Simulation summary

* Ni2P5O15 (P2/c): r²SCAN+U mean Bader basin volume V_Bader of Ni 8.6 Å³, mean Bader basin volume V_Bader of P 2.8 Å³, mean Bader basin volume V_Bader of O 15.4 Å³
* Cs2PuCl4F2 (C2/m): r²SCAN+U closest Pu–F contact distance 2.09 Å, closest Pu–Cl contact distance 2.64 Å, closest Cs–F contact distance 3.04 Å
* La2RuGa (P21/m): r2SCAN meta-GGA 5d orbital population per La atom (occupied states) 2.2, La 5d-band center vs. E_F (occupied states) -1.74 eV, 4f orbital population per La atom (occupied states) 0.2, La 4f-band center vs. E_F (occupied states) -1.41 eV, 4d orbital population per Ru atom (occupied states) 7.4, Ru 4d-band center vs. E_F (occupied states) -1.87 eV
* Ca2Ag3AlSn4 (P-4m2): r2SCAN meta-GGA N(E_F) 0.21 per eV per atom
* CaIrAs (Cmcm): r2SCAN meta-GGA calculated energy band gap 0.00 eV
* SrIr4Ga6 (P-6m2): r2SCAN meta-GGA unscreened free-carrier plasma energy ħω_p 4.05 eV, smallest eigenvalue of the unscreened plasma frequency tensor 2.92 eV, lowest-energy plasmon 15.04 eV, plasmonic figure of merit −ε′/ε″ at 633 nm 0.29, solar-weighted absorptance of an optically thick sample 35 %, visible transmittance T_vis at a film thickness of 10 nm 23 %
* Mg2Rh3Bi (P-3m1): r2SCAN meta-GGA N(E_F) 0.39 per eV per atom
* Cu3AgZn2 (C2/m): r2SCAN meta-GGA width of the hyperbolic region 0.00 eV, mean ε2 over 800–2500 nm (interband only, no Drude term) 25
* Sc3Pt2Ga9 (Immm): r2SCAN meta-GGA reflectivity (450 nm) 56 %, reflectivity (550 nm) 56 %, reflectivity (633 nm) 58 %, reflectivity (650 nm) 58 %
* Ce2NBr3 (I4_1/a): r²SCAN+U mean Bader basin volume V_Bader of Ce 20.9 Å³, mean Bader basin volume V_Bader of N 16.0 Å³, mean Bader basin volume V_Bader of Br 35.5 Å³
* ZnTeO4 (Pnc2): r2SCAN meta-GGA electron effective mass 0.29 m0
* Ca5PtGa2 (I4/mcm): r2SCAN meta-GGA calculated energy band gap 0.00 eV